Calculated properties

KIn4(PF6)4I (space group No. 79)
functional: HSE06
computed bandgap: 4.73 eV

Y3In3Sb2O14 (space group No. 12), wavelength: 248, thickness: 2000, diameter: 50, bias: 3, gap: HSE06, bands: semilocal
functional: a photodiode's simulation (drift-diffusion, with HSE06's gap and AMSET on r²SCAN's bands)
photodiode 3 dB bandwidth: 4.45 GHz
photodiode quantum efficiency (QE) at 248 nm: 100 %
bandwidth-efficiency product: 4.45 GHz
saturation current density J_sat: 527.9 A/cm²

AgRh2Ir3Sb4Te8 (space group P-3)
functional: r²SCAN+rVV10
E_coh per atom: 4.20 eV atom⁻¹
density of states at the Fermi energy: 0.182 per eV per atom

IrBe2Al (space group No. 225), (110)-oriented surface
functional: PBEsol
surface energy σ: 1.63 J/m^2

Pd4Pt16As5Se11 (space group No. 1)
functional: r2SCAN
density of states at the Fermi energy: 0.34 per eV per atom

Tl5V3O12 (space group No. 15)
functional: r²SCAN+U
computed bandgap: 1.58 eV

ordered Hg0.25Cd0.75Se2 (space group No. 148)
functional: r²SCAN+rVV10
formation energy from the elements: -0.37 eV atom⁻¹

CaNbO3 (space group No. 62)
functional: r2SCAN
ρ_calc: 4.92 g cm⁻³
formation energy with respect to competing phases: 62 meV/atom
E_coh per atom: 6.47 eV atom⁻¹
density of states at the Fermi energy: 0.33 per eV per atom

K4Pr2Se3S4 (space group No. 3)
functional: DD-r²SCANH
remark: 4f levels left out
smallest vertical gap relative to the band gap Eg, both from DD-r2SCANH: 0.28 eV

GaAlO3 (space group No. 119)
functional: a fit to the RPA's screening (on r²SCAN's bands)
screening parameter: 1.47 Å⁻¹

HgTi2O5 (space group No. 2), (100)-oriented surface
functional: r2SCAN
surface energy σ: 0.65 J/m^2

MgGe2Te2 (space group No. 164)
functional: r²SCAN+rVV10
shear modulus of elasticity: 21 GPa
modulus of elasticity in tension: 55 GPa